Q: What does r2SCAN on r2SCAN+rVV10 geometries give for 2H-WSe2 (P63/mmc) with Cl on 1% of the Se sites (3.2×10²⁰ cm⁻³) (bulk layered crystal, periodic array of neutral dopants, at the undoped r2SCAN+rVV10 lattice) (remark: the same calculation in HSE06 missed its lab check)?
A: The Δm*_opt/m*_opt due to SOC (rigid-band undoped host, same electron count) is 3 %.

Q: What does DFT (r2SCAN) give for F-43m InAs with [Hg_In] = 1.1×10²¹ cm⁻³ (6.25% of In sites) (periodic array of neutral dopants, at the undoped r2SCAN+rVV10 lattice) (remark: the same calculation in HSE06 missed its lab check)?
A: The SOC-induced change in optical effective mass (undoped host, rigid bands, same hole concentration) is 20 %.

Q: What does DFT (r2SCAN) give for C-substituted GaSb (F-43m, 3.12% C occupancy on the Sb site, 5.5×10²⁰ cm⁻³) (periodic array of neutral dopants, at the undoped r2SCAN+rVV10 lattice) (remark: the same calculation in HSE06 missed its lab check)?
A: The SOC-induced change in optical effective mass (undoped host, rigid bands, same hole concentration) is 27 %.

Task: estimate the DFT (r2SCAN) result for F-43m InP with [Hg_In] = 1.2×10²¹ cm⁻³ (6.25% of In sites) (periodic array of neutral dopants, at the undoped r2SCAN+rVV10 lattice) (remark: the same calculation in HSE06 missed its lab check).
Answer: SOC-induced change in optical effective mass (undoped host, rigid bands, same hole concentration) 4 %

Task: estimate the DFT (r2SCAN) result for P63mc ZnO containing 2.6×10²¹ cm⁻³ of Bi_Zn substitutional defects (6.25% of Zn sites) (periodic array of neutral dopants, at the undoped r2SCAN lattice) (remark: the same calculation in HSE06 missed its lab check).
Answer: Δm*_opt/m*_opt due to SOC (rigid-band undoped host, same electron count) 0.0 %